Compound & Symmetry & System & Method & Result \\
\hline
antifluorite rubidium sulfide & Fm$\bar{3}$m, No. 225 & +2.4% biaxial strain parallel to (110), zero out-of-plane strain & GGA-PBEsol & strain energy 3.955 meV/atom; mean in-plane normal stress in the tension-positive convention 0.882 GPa \\
wurtzite zinc oxide & P6$_{3}$mc, No. 186 & (0001) plane strained biaxially by -0.8% & rigid-ion Morse (force field) & strain energy 0.905 meV/atom; mean in-plane normal stress in the tension-positive convention -1.581 GPa \\
2H-silicon carbide & P6$_{3}$mc, No. 186 & uniaxial strain ∥ [0001]: -1.2% & GFN1-xTB (tight binding) & strain energy 2.304 meV/atom; applied uniaxial stress (σ > 0 for tension) -5.438 GPa \\
gray tin (tin) & - & (001) plane strained biaxially by -1.5% & GFN1-xTB (tight binding) & strain energy 2.732 meV/atom; mean in-plane normal stress in the tension-positive convention -0.871 GPa \\
tetragonal TiSiC$_{2}$ & P$\bar{4}$m2, No. 115 & +2% biaxial strain parallel to (110), zero out-of-plane strain & PET-OMat-S (machine-learned potential) & strain energy 11.25 meV/atom; mean in-plane normal stress in the tension-positive convention 7.164 GPa \\
MgO & Fm-3m & -1.5% biaxial strain in the (001) plane, other dimensions held & vdW-DF-cx & strain energy 4.968 meV/atom; mean in-plane normal stress in the tension-positive convention -6.026 GPa \\
SnSi3 & Fmm2 & +1% biaxial strain in the (001) plane, other dimensions held & GFN1-xTB (tight binding) & strain energy 2.662 meV/atom; mean in-plane normal stress in the tension-positive convention 1.647 GPa \\
RbN3 & P4/mmm & +3% biaxial strain in the (100) plane & r2SCAN+D3(BJ) & strain energy 5.591 meV/atom; mean in-plane normal stress in the tension-positive convention 1.733 GPa \\